compound	space group	system	functional	remark	result
thermal (non-plasma) ALD of TaN on N-terminated ε-phase TaN(101̄1) using TaCl₅ and then N₂H₄	-	doses: 10 Pa for 2 s then 100 Pa for 10 s, with 5 s purges	a mean-field microkinetic model on RPBE//rev-vdW-DF2 (worse than guessing on published processes)	this model missed its lab check; the model lacks some of a nitride's states, so a lack of growth may be false; self-limited growth, off the film's composition	net growth per cycle (GPC) of N at 300 °C 0.34 atoms/nm²; net growth per cycle (GPC) of Ta at 300 °C 0.22 atoms/nm²
α-quartz SiO2	P3221	C on Si's site next to S on O's site, charge +1, spin 1/2, about C1 symmetry, nucleus: O with 2 Si at 1.61 Å, 2.88 Å from the atom with the most spin	PBEsol on HSE06 geometries	-	¹⁷O Fermi contact term -7.07 MHz; electron–nuclear dipolar coupling constant T for ¹⁷O (A∥ = A_iso + 2T) -7.52 MHz; ¹⁷O quadrupole coupling constant -4.42 MHz; atomic spin population (Voronoi partitioning) 0.046 electrons